Computed values

sinoite (disilicon dinitride oxide), interstitial Ni diffusion, path: the lowest for long-range travel along one line, charge +1 by DFT-HSE06 (remark: a rival form or path lies close; the supercell may bias an open shell's anisotropy; not checked against measurements) => lowest principal value of the migration dipole tensor, P_saddle − ⟨P_ground⟩ with the ground state averaged over its orientations (positive when it dilates the lattice) 1.0 eV, intermediate principal component of the activation elastic dipole, saddle point minus orientation-averaged ground state (positive if it expands the crystal) 2.3 eV, max. principal value of the migration dipole tensor, transition state minus orientational average of the ground state (> 0 for expansion) 5.6 eV
c-boron nitride, F–vacancy pair moving on the N sublattice, path: the lowest for long-range travel, charge +3 by DFT-PBEsol (remark: the pair may not be bound; a rival form or path lies close; not checked against measurements) => lowest principal value of the migration dipole tensor, P_saddle − ⟨P_ground⟩ with the ground state averaged over its orientations (positive when it dilates the lattice) -8.6 eV, intermediate principal component of the activation elastic dipole, saddle point minus orientation-averaged ground state (positive if it expands the crystal) -3.4 eV, max. principal value of the migration dipole tensor, transition state minus orientational average of the ground state (> 0 for expansion) 33.4 eV
hafnon (hafnium silicate), interstitial Co diffusion, path: the lowest for long-range travel along one line, charge 0 by DFT-r2SCAN (remark: a rival form or path lies close; the supercell may bias an open shell's anisotropy; not checked against measurements) => lowest principal value of the migration dipole tensor, P_saddle − ⟨P_ground⟩ with the ground state averaged over its orientations (positive when it dilates the lattice) -2.4 eV, intermediate principal component of the activation elastic dipole, saddle point minus orientation-averaged ground state (positive if it expands the crystal) -0.4 eV, max. principal value of the migration dipole tensor, transition state minus orientational average of the ground state (> 0 for expansion) 5.2 eV
alpha-alumina [No. 167], S–vacancy pair moving on the O sublattice, path: the lowest for long-range travel within one plane, charge 0 by DFT-HSE06 (remark: a rival form or path lies close; not checked against measurements) => lowest principal value of the migration dipole tensor, P_saddle − ⟨P_ground⟩ with the ground state averaged over its orientations (positive when it dilates the lattice) 0.6 eV, intermediate principal component of the activation elastic dipole, saddle point minus orientation-averaged ground state (positive if it expands the crystal) 10.5 eV, max. principal value of the migration dipole tensor, transition state minus orientational average of the ground state (> 0 for expansion) 11.8 eV
WC-type tantalum nitride, Re–vacancy pair moving on the Ta sublattice, path: the lowest for long-range travel within one plane by DFT-r2SCAN (remark: a rival form or path lies close; not checked against measurements) => lowest principal value of the migration dipole tensor, P_saddle − ⟨P_ground⟩ with the ground state averaged over its orientations (positive when it dilates the lattice) 7.7 eV, intermediate principal component of the activation elastic dipole, saddle point minus orientation-averaged ground state (positive if it expands the crystal) 10.8 eV, max. principal value of the migration dipole tensor, transition state minus orientational average of the ground state (> 0 for expansion) 20.6 eV
zinc-blende aluminum arsenide [No. 216], Sn–vacancy pair moving on the Al sublattice, path: the lowest for long-range travel, charge -2 by DFT-HSE06 (remark: a rival form or path lies close; not checked against measurements) => lowest principal value of the migration dipole tensor, P_saddle − ⟨P_ground⟩ with the ground state averaged over its orientations (positive when it dilates the lattice) -5.2 eV, intermediate principal component of the activation elastic dipole, saddle point minus orientation-averaged ground state (positive if it expands the crystal) -1.0 eV, max. principal value of the migration dipole tensor, transition state minus orientational average of the ground state (> 0 for expansion) 4.0 eV
alpha-quartz germanium dioxide, interstitial S diffusion, path: the lowest for long-range travel along one line, charge 0 by DFT-r2SCAN (remark: a rival form or path lies close; not checked against measurements) => lowest principal value of the migration dipole tensor, P_saddle − ⟨P_ground⟩ with the ground state averaged over its orientations (positive when it dilates the lattice) -3.7 eV, intermediate principal component of the activation elastic dipole, saddle point minus orientation-averaged ground state (positive if it expands the crystal) -2.9 eV, max. principal value of the migration dipole tensor, transition state minus orientational average of the ground state (> 0 for expansion) 3.9 eV
C [Fd-3m], Mo migration by the interstitial mechanism, path: the lowest for long-range travel, charge 0 by DFT-PBEsol (remark: the same calculation in r2SCAN missed its lab check) => lowest principal value of the migration dipole tensor, P_saddle − ⟨P_ground⟩ with the ground state averaged over its orientations (positive when it dilates the lattice) -23.6 eV, intermediate principal component of the activation elastic dipole, saddle point minus orientation-averaged ground state (positive if it expands the crystal) 6.5 eV, max. principal value of the migration dipole tensor, transition state minus orientational average of the ground state (> 0 for expansion) 29.3 eV
anatase TiO2 [I41/amd], Br migration by the interstitial mechanism, path: the lowest for long-range travel within one plane, charge -1 by DFT-HSE06 (remark: not checked against measurements) => lowest principal value of the migration dipole tensor, P_saddle − ⟨P_ground⟩ with the ground state averaged over its orientations (positive when it dilates the lattice) -12.6 eV, intermediate principal component of the activation elastic dipole, saddle point minus orientation-averaged ground state (positive if it expands the crystal) -5.4 eV, max. principal value of the migration dipole tensor, transition state minus orientational average of the ground state (> 0 for expansion) 4.4 eV
cubic Sc2O3 [Ia-3], As migration by the interstitial mechanism, path: the lowest for long-range travel, charge -1 by DFT-HSE06 (remark: not checked against measurements) => lowest principal value of the migration dipole tensor, P_saddle − ⟨P_ground⟩ with the ground state averaged over its orientations (positive when it dilates the lattice) -4.7 eV, intermediate principal component of the activation elastic dipole, saddle point minus orientation-averaged ground state (positive if it expands the crystal) 5.8 eV, max. principal value of the migration dipole tensor, transition state minus orientational average of the ground state (> 0 for expansion) 12.4 eV